Simulation summary

1. dangling bond of N3≡Ga• type near the SiO2 interface with both polar faces of Al0.25Ga0.75N, 0.6 Å into the Al0.25Ga0.75N from interface 1, the metal face, (0001), of Al0.25Ga0.75N against SiO2, total charge 0, reaction: among the atoms of Ga-H + HF, a step that breaks Ga-H and F-H and forms Al-F and H-H: DFT-HSE06 (remark: one path at one site in one model; an end point may not be fully relaxed; not checked against measurements) E_final − [E(isolated neutral passivated site) + E(HF, gas)] -1.00 eV